Calculated properties

N_O in low-density a-InGaZnO4 (4.75 g/cm³), parent site O, CN = 3: Ga (1.80 Å), Zn (1.91 Å), Zn (2.10 Å) by HISS (remark: a learned potential made the glass; not checked against measurements, and a related check on crystals missed; a single hole may be bound too weakly; one site in one model) -> (1+/0) level's depth below the conduction band minimum 1.91 eV, (0/1−) level's depth below the conduction band minimum 0.70 eV, (1+/0) level relative to the valence band maximum 1.69 eV, (0/1−) level relative to the valence band maximum 2.89 eV
elementary step HCO* + * → CH* + O* on C54-TiSi2(111) with Si termination by RPBE//rev-vdW-DF2 (remark: the surface itself rearranges; no saddle, as the path falls straight to the products) -> peak energy of the proposed reaction pathway with respect to the adsorbed reactant 0.48 eV
ferroelectric LiNbO3 in R3c, interstitial Ta by HSE06 (remark: this charge state isn't settled) -> r_min(Ta–O), charge state q = +3 2.00 angstrom, r_min(Ta–O), charge state q = +1 2.02 angstrom
amorphous In-Ga-Zn oxide (In:Ga:Zn = 4:2:3), O atom (bonded to 2 In and 2 Zn; 3.95 Å from the defect) at interstitial H (charge -1; as a hydroxyl; nearest metals In at 2.3 Å, Zn at 2.5 Å, In at 2.6 Å, Zn at 2.8 Å and In at 2.9 Å) by LAK on r²SCAN geometries (remark: such values missed their lab check; a learned potential made the glass; metals trap two of the electrons, and in HSE06 such forms are almost never as stable as charge +1; includes a lasting rearrangement of the glass; the sign means little, as η is near 1) -> ¹⁷O NMR quadrupolar coupling parameter C_Q -1.62 MHz
gaseous CoH(CH3O)(CO)2(NO) by ωB97M-V//ωB97X-D3(BJ) (remark: spin-contaminated; a species has a lower, rearranged form) -> spin multiplicity of the ground state 1
BF3 adsorbed on a bare TiN(100) slab, not dissociated, surface concentration 0.86E14 cm-2 by r²SCAN+rVV10 (remark: this method missed its lab check) -> E_ads (negative for stable adsorption) -1.97 eV
Mg-Si co-doped wurtzite GaN with 8.33% Mg and 8.33% Si on the cation sites, relaxed lattice parameters and positions (zero stress), one Ga40Mg4Si4N48 SQS, no configurational averaging by HSE06 (remark: not checked against measurements) -> a 3.177 angstrom, c lattice parameter 5.162 angstrom
AlH(CH3)* → AlH* + CH3* on Al-terminated Al3Ti(110) by rev-vdW-DF2 (remark: this method puts whole depositions too far uphill) -> ΔE_rxn (species adsorbed separately) 0.53 eV
reaction SiH4* + Cl* → SiH3* + HCl* on Mo/Si-terminated tetragonal MoSi2(110) by RPBE//rev-vdW-DF2 (remark: not checked against measurements) -> ΔE_rxn (species adsorbed separately) 1.12 eV
OH* on Si-terminated IrSi(011) (axis setting b < a < c), 1.57 nm² of surface per periodic cell by optB88-vdW//rev-vdW-DF2 (remark: not checked against measurements) -> average formation energy per adsorbate with respect to H2O and H2 gases, 0.6 adsorbates/nm² -1.29 eV, average formation energy per adsorbate with respect to H2O and H2 gases, 2.5 adsorbates/nm² -1.34 eV, average formation energy per adsorbate with respect to H2O and H2 gases, 5.1 adsorbates/nm² -1.37 eV, average formation energy per adsorbate with respect to H2O and H2 gases, 5.7 adsorbates/nm² -1.24 eV
gaseous SiCl3OCH3, at 10 Pa with 100 Pa N2 as the bath gas by unimolecular rate theory on PBE0-D3(BJ) (remark: the same calculation in ωB97M-V missed its lab check on main-group rates) -> log10(k_tot/s⁻¹) for one-step unimolecular decomposition at 100 °C -33.4, log10(k_tot/s⁻¹) for one-step unimolecular decomposition at 200 °C -23.6, log10(k_tot/s⁻¹) for one-step unimolecular decomposition at 300 °C -17.1, log10(k_tot/s⁻¹) for one-step unimolecular decomposition at 400 °C -12.1, temperature at which the total single-step unimolecular decomposition rate constant reaches 0.01 s⁻¹ 735 °C
O-deficient, Gd-doped monoclinic ZrO2 (P21/c), 12.5% of cation sites holding Gd and 3.12% of O sites empty for charge neutrality, relaxed lattice parameters and positions (zero stress), one Zr28Gd4O62 SQS, no configurational averaging by r²SCAN+rVV10 (remark: not checked against measurements) -> min(apc, bpc, cpc) 5.184 angstrom, intermediate pseudocubic lattice constant 5.250 angstrom, largest of the three pseudocubic cell lengths 5.334 angstrom
gas-phase dissociation HfCp(OMe)3 → HfCp(OMe)2 + OCH3 by r²SCAN-D4//ωB97X-D3(BJ) (remark: not checked against measurements) -> bond dissociation energy at 0 K 4.65 eV
an O vacancy with added 2 F near the interface of SiO2 on Si(001) (model 2), 0.2 Å into the amorphous SiO2 from interface 1 by HSE06 (remark: one site in one model; not checked against measurements) -> binding energy (positive if bound) relative to 2 separate atoms of interstitial F 5.4 Å into the amorphous SiO2 (Fermi level at the VBM of Si) 5.23 eV, binding energy (positive if bound) relative to 2 separate atoms of interstitial F 5.4 Å into the amorphous SiO2 (Fermi level at mid-gap of Si) 4.10 eV, binding energy (positive if bound) relative to 2 separate atoms of interstitial F 5.4 Å into the amorphous SiO2 (Fermi level at the CBM of Si) 2.98 eV
AlN(10-10), with one OH on each top Al and one H on each top N, after adsorbing 6.5 HF per nm², 0.93 nm² cell by r²SCAN+rVV10 (remark: a rebuilt layer, which a real surface needn't reach; the starting surface has a lower form) -> E_vac(modified) − E_vac(unmodified), each relative to the potential deep in the slab -1.46 eV
an O vacancy near the interface of amorphous HfO2 on amorphous SiO2, 0.8 Å into the amorphous SiO2 from interface 1, total charge +2, reaction: H in the O vacancy + H on a nearby anion → the vacancy + H2 by HSE06 + transition-state theory with a kT/h prefactor (remark: one path at one site in one model; an end point may not be fully relaxed; may include a change elsewhere in the stack; more than one step, with one saddle converged; the products have a lower arrangement; not checked against measurements) -> common logarithm of the zero-point-corrected back-reaction rate in s⁻¹ at 125 °C -1.2, common logarithm of the zero-point-corrected back-reaction rate in s⁻¹ at 400 °C 4.8